First-principles data

| compound | symmetry | theory | remark | ΔE_f [eV/atom] |
|---|---|---|---|---|
| tetragonal IrTi | - | r2SCAN | - | -0.94 |
| CGePb8 | #160 | LDA | doubtful: it includes the strain energy of another functional's geometry | 0.70 |
| ZnHg3S2Te2 | R3m | LDA | - | -0.23 |
| As2Bi2La6PSb | #12 | r2SCAN | - | -1.58 |
| TlSiS3 | P-31m | rVV10 | - | -0.44 |
| Na2OTeZn | #123 | vdW-DF2 | - | -1.14 |
| CN2Nb2Ti | #139 | r2SCAN | - | -1.21 |
| AgAsS4Zn | #82 | AM05 | - | -0.19 |